Computed values

polar tetragonal (P4mm) PbTiO3(001) slab between the (001) faces of two short-circuited platinum electrodes, 21 cation planes thick, ending in TiO2, fcc Pt strained to fit the film, abrupt single-domain model; PBEsol with a finer k-mesh on r2SCAN+rVV10 geometries (remark: the same calculation in HSE06 missed its lab check; a band edge may be pinned at the Fermi level); electron injection barrier at the electrode from which the polarization points away 0.72 eV; Φ_n (P pointing toward the interface) 0.25 eV; hole Schottky barrier height with polarization pointing away from the interface 0.97 eV; p-type Schottky barrier with polarisation pointing towards the interface 1.44 eV
short-circuited CoSi2(110)/Hf0.5Zr0.5O2(001)/CoSi2(110) capacitor with a ferroelectric Pca2_1 film, 8-cation-layer single-domain film, chemically ordered alloy, fluorite-type CoSi2 electrodes strained to match it, atomically abrupt interfaces, cubic fluorite as the polarization reference; RPBE on r2SCAN+rVV10 geometries (remark: the same calculation in HSE06 missed its lab check); electron injection barrier at the electrode from which the polarization points away 1.46 eV; Φ_n (P pointing toward the interface) 1.57 eV; hole Schottky barrier height with polarization pointing away from the interface 2.73 eV; p-type Schottky barrier with polarisation pointing towards the interface 2.63 eV
wurtzite Al0.67Sc0.33N(0001) thin-film capacitor with its top and bottom Cu(111) electrodes shorted together, 8 cation layers thick, ordered alloy with minority cations in zigzag chains, fcc Cu strained to match the film, abrupt interfaces, single domain; RPBE on r2SCAN+rVV10 geometries (remark: the same calculation in HSE06 missed its lab check); electron injection barrier at the electrode from which the polarization points away 1.46 eV; Φ_n (P pointing toward the interface) 1.20 eV; hole Schottky barrier height with polarization pointing away from the interface 1.44 eV; p-type Schottky barrier with polarisation pointing towards the interface 1.70 eV
capacitor at V = 0 (film: wurtzite GaN (0001), both electrodes: TaC (111) with Ta termination), t = 8 cation layers, B1 TaC strain-matched to the film, single-domain state; RPBE on r2SCAN+rVV10 geometries (remark: the same calculation in HSE06 missed its lab check; an interface reacted; a band edge is near the Fermi level in r2SCAN+rVV10, so carriers may spill into the film; in GaN, electron barriers came out too high and hole barriers too low); electron injection barrier at the electrode from which the polarization points away 0.36 eV; Φ_n (P pointing toward the interface) 0.02 eV; hole Schottky barrier height with polarization pointing away from the interface 1.66 eV; p-type Schottky barrier with polarisation pointing towards the interface 2.00 eV
a shorted capacitor of wurtzite GaN (0001) between CoAl(110) electrodes, 8 cation planes thick, CsCl-type CoAl strained to fit the film, abrupt single-domain model; PBEsol on r2SCAN+rVV10 geometries (remark: the same calculation in HSE06 missed its lab check; sensitive to spin; in GaN, electron barriers came out too high and hole barriers too low); electron injection barrier at the electrode from which the polarization points away 0.38 eV; Φ_n (P pointing toward the interface) 1.13 eV; hole Schottky barrier height with polarization pointing away from the interface 1.52 eV; p-type Schottky barrier with polarisation pointing towards the interface 0.76 eV
short-circuited Ru(0001)/Hf0.5Zr0.5O2(111)/Ru(0001) capacitor with a polar Pca2_1 film, cation-ordered monodomain film of 10 cation layers, hcp Ru electrodes strained to the film lattice, sharp interfaces, P relative to cubic fluorite; HSE06 band edges on the r2SCAN+rVV10 line-up (remark: this method missed its lab check); electron injection barrier at the electrode from which the polarization points away 2.25 eV; Φ_n (P pointing toward the interface) 2.48 eV; hole Schottky barrier height with polarization pointing away from the interface 3.50 eV; p-type Schottky barrier with polarisation pointing towards the interface 3.26 eV
wurtzite Al0.67Sc0.33N(0001) thin-film capacitor with its top and bottom Pt(111) electrodes shorted together, 8 cation planes thick, ordered alloy with zigzag chains of the rarer cation, fcc Pt strained to fit the film, abrupt single-domain model, with 2/3 N added for each outermost cation at its top interface, polarized away from the top interface; RPBE on r2SCAN+rVV10 geometries (remark: the same calculation in HSE06 missed its lab check; an electrode reconstructed); electron injection barrier at the electrode from which the polarization points away 2.09 eV; Φ_n (P pointing toward the interface) 1.90 eV; hole Schottky barrier height with polarization pointing away from the interface 0.84 eV; p-type Schottky barrier with polarisation pointing towards the interface 1.02 eV
a shorted capacitor of polar (Pca21) Hf0.5Zr0.5O2 (001) between W(110) electrodes, 8 cation planes thick, ordered alloy, bcc W strained to fit the film, abrupt single-domain model, polarization counted from cubic fluorite, with 1 O added for each outermost cation at its top interface, polarized away from the top interface; TASK on r2SCAN+rVV10 geometries (remark: the same calculation in HSE06 missed its lab check); electron injection barrier at the electrode from which the polarization points away 2.56 eV; Φ_n (P pointing toward the interface) 2.28 eV; hole Schottky barrier height with polarization pointing away from the interface 2.79 eV; p-type Schottky barrier with polarisation pointing towards the interface 3.07 eV
polar tetragonal (P4mm) PbTiO3(001) slab between the (001) faces of two short-circuited chromium electrodes, TiO2-terminated film of 17 cation planes, bcc Cr electrodes coherently strained to the film, sharp interfaces, monodomain; r2SCAN+rVV10 (remark: the same calculation in HSE06 missed its lab check; carriers spilled into the film in r2SCAN+rVV10, so barriers and fields reflect a pinned band edge, not the interface); electron injection barrier at the electrode from which the polarization points away 0.25 eV; Φ_n (P pointing toward the interface) -0.30 eV; hole Schottky barrier height with polarization pointing away from the interface 1.75 eV; p-type Schottky barrier with polarisation pointing towards the interface 2.29 eV
zero-bias junction of FE Hf0.5Zr0.5O2(001) (Pca2_1) with Ti-terminated TiN(111) on both sides, 8 cation planes thick, ordered alloy, rock-salt TiN strained to fit the film, abrupt single-domain model, polarization counted from cubic fluorite, with 1/6 O removed for each outermost cation at its top interface, polarized away from the top interface; spin-polarized r2SCAN+rVV10 on geometries relaxed without spin (remark: the same calculation in HSE06 missed its lab check; the film became distorted at an interface); electron injection barrier at the electrode from which the polarization points away 0.77 eV; Φ_n (P pointing toward the interface) 0.50 eV; hole Schottky barrier height with polarization pointing away from the interface 3.81 eV; p-type Schottky barrier with polarisation pointing towards the interface 4.07 eV
wurtzite Zn0.67Mg0.33O(0001) thin-film capacitor with its top and bottom Al(111) electrodes shorted together, 8 cation planes thick, ordered alloy with zigzag chains of the rarer cation, fcc Al strained to fit the film, single domain; LDA on r2SCAN+rVV10 geometries (remark: the same calculation in HSE06 missed its lab check; an electrode reconstructed; an interface reacted; carriers spilled into the film in r2SCAN+rVV10, so barriers and fields reflect a pinned band edge, not the interface); electron injection barrier at the electrode from which the polarization points away -0.47 eV; Φ_n (P pointing toward the interface) -0.50 eV; hole Schottky barrier height with polarization pointing away from the interface 2.12 eV; p-type Schottky barrier with polarisation pointing towards the interface 2.15 eV
capacitor at V = 0 (film: wurtzite Al0.67Sc0.33N (0001), both electrodes: HfN (111) with N termination), 8 cation layers, ordered alloy whose minority cations form zigzag chains, rocksalt HfN pseudomorphic to the film, single ferroelectric domain, abrupt junctions; PBEsol with a finer k-mesh on r2SCAN+rVV10 geometries (remark: the same calculation in HSE06 missed its lab check; an electrode reconstructed); electron injection barrier at the electrode from which the polarization points away 1.64 eV; Φ_n (P pointing toward the interface) 0.92 eV; hole Schottky barrier height with polarization pointing away from the interface 1.00 eV; p-type Schottky barrier with polarisation pointing towards the interface 1.72 eV
zero-bias junction of FE Hf0.5Zr0.5O2(001) (Pca2_1) with Ta-terminated TaN(111) on both sides, 8 cation layers, ordered alloy, rock-salt TaN strained to match the film, abrupt interfaces, single domain, polarization referenced to cubic fluorite; TASK on r2SCAN+rVV10 geometries (remark: the same calculation in HSE06 missed its lab check; an electrode reconstructed); electron injection barrier at the electrode from which the polarization points away 1.33 eV; Φ_n (P pointing toward the interface) 2.08 eV; hole Schottky barrier height with polarization pointing away from the interface 4.03 eV; p-type Schottky barrier with polarisation pointing towards the interface 3.28 eV
short-circuited Nb(110)/Hf0.5Zr0.5O2(001)/Nb(110) capacitor with a polar Pca2_1 film, MFM stack with abrupt interfaces, single-domain ordered-alloy FE of 8 cation layers, BCC niobium strained to the FE lattice, P counted from nonpolar cubic fluorite; PBEsol on r2SCAN+rVV10 geometries (remark: the same calculation in HSE06 missed its lab check); electron injection barrier at the electrode from which the polarization points away 0.93 eV; Φ_n (P pointing toward the interface) 0.74 eV; hole Schottky barrier height with polarization pointing away from the interface 3.13 eV; p-type Schottky barrier with polarisation pointing towards the interface 3.32 eV
wurtzite Al0.67Sc0.33N(0001) thin-film capacitor with its top and bottom Al(111) electrodes shorted together, 6 cation layers thick, ordered alloy with minority cations in zigzag chains, fcc Al strained to match the film, abrupt interfaces, single domain; PBEsol on r2SCAN+rVV10 geometries (remark: the same calculation in HSE06 missed its lab check; the film is so thin that its interfaces distort its middle; an electrode reconstructed); electron injection barrier at the electrode from which the polarization points away 0.69 eV; Φ_n (P pointing toward the interface) 0.86 eV; hole Schottky barrier height with polarization pointing away from the interface 2.09 eV; p-type Schottky barrier with polarisation pointing towards the interface 1.92 eV
short-circuited Ru(0001)/wurtzite AlN(0001)/Ru(0001) capacitor, 8 cation planes thick, hcp Ru strained to fit the film, abrupt single-domain model; PBEsol in Quantum ESPRESSO on r2SCAN+rVV10 geometries (remark: the same calculation in HSE06 missed its lab check; sensitive to the k-mesh); electron injection barrier at the electrode from which the polarization points away 2.50 eV; Φ_n (P pointing toward the interface) 2.70 eV; hole Schottky barrier height with polarization pointing away from the interface 1.71 eV; p-type Schottky barrier with polarisation pointing towards the interface 1.51 eV